First-principles data

| Compound | Space group | Case | Functional | E_vac − E_CBM [eV] |
|---|---|---|---|---|
| ZnAs2 | #14 | (001) face, d_slab = 3.9 Å | HSE12 | 4.33 |